Calculated properties

1. amorphous SiO₂ with 4.1 × 10¹⁴ F atoms/cm², etch step (*O)SiF3 + CHF3(g) → *OCHF2 + SiF4(g) (CHF3 breaking the last Si-O back bond; once the site has reacted with 1 HF), at the Si that starts bonded to F at 1.56, F at 1.57, F at 1.57 and O at 1.61 Å, whose 1.61 Å bond breaks, 1.45 nm² cell: HSE06-D3(BJ)//r2SCAN+rVV10 (remark: one edge is a state of the slab's back; one patch of a glass that a learned potential made; one site of one small amorphous model; the surface is metastable, as it has a lower form) E_LUMO − E_vac of the slab (after the step, any gaseous product desorbed) -2.32 eV
2. Si(100)-2×1 saturated with coadsorbed NH₂ and H (one pair per dimer, all NH₂ on one side of the row), reaction N-H* + MgCp2 → N-Mg(C5H5)* + CpH (first ligand exchange), 1.18 nm² cell: HSE06-D3(BJ)//r2SCAN+rVV10 (remark: its k-points omit Γ, so the gap may be too wide) E_LUMO of the reacted slab vs. vacuum (any gas-phase product removed) -3.23 eV
3. (0001) surface of β-Si₃N₄ covered with NH₂ (6.0 nm⁻²) and NH (6.0 nm⁻²), reaction N-H* + SiH3(NMe2) → N-SiH3* + HNMe2 (first ligand exchange), 1.50 nm² cell: HSE06-D3(BJ)//r2SCAN+rVV10 E_LUMO of the reacted slab vs. vacuum (any gas-phase product removed) -0.81 eV
4. germanium (100) surface in the 2×1 reconstruction with one hydrogen atom at each end of every dimer, etch step (*Ge)2(*GeH)GeH + HBr(g) → (*Ge)2(*GeH)GeBr + H2(g) (HBr replacing H), 1.28 nm² cell: HSE06-D3(BJ)//r2SCAN+rVV10 (remark: its k-points omit Γ, so the gap may be too wide) E_LUMO − E_vac of the slab (after the step, any gaseous product desorbed) -3.66 eV
5. otherwise H-covered 4H-SiC(0001), reaction CH3* + H* → CH2* + H2(g) (elimination from an adsorbed fragment; the group's H leaves with the other site's H, and its C atom bonds to that site) at two neighbouring top atoms (Si-CH3 and Si-H), 0.98 nm² cell: r2SCAN+rVV10 (remark: its k-points omit Γ, so the gap may be too wide) E_LUMO of the reacted slab vs. vacuum (any gas-phase product removed) -2.90 eV
6. Si0.5Ge0.5(100), with OH on each dimer's Si and H on its Ge, on alternate sides of the row, etch step (*Ge)(*GeH)(*Si)Si(OH) + HF(g) + H2O(g) → (*GeH)(*Si)SiF(OH) + *GeH + H2O(g) (HF breaking the Si-Ge back bond, with H2O as the proton's relay), at the Si that starts bonded to O at 1.66, Si at 2.36, Ge at 2.39 and Ge at 2.47 Å, whose 2.39 Å bond breaks, 1.22 nm² cell: HSE06-D3(BJ)//r2SCAN+rVV10 (remark: its k-points omit Γ, so the gap may be too wide; one random arrangement of the alloy) E_LUMO − E_vac of the slab (after the step, any gaseous product desorbed) -3.08 eV
7. (101̄0) surface of AlN with one NH₂ group on each outermost aluminum atom and one hydrogen atom on each outermost nitrogen atom, reaction N-AlMeCl* + NH2 → N-AlCl(CH2)* + NH3 (hydrogen abstraction by a radical; following N-H* + AlMe2Cl → N-AlMeCl* + CH4; the grafted Al is bonded to one N and one NH2 of the surface), 0.93 nm² cell: HSE06-D3(BJ)//r2SCAN+rVV10 E_LUMO of the reacted slab vs. vacuum (any gas-phase product removed) -2.65 eV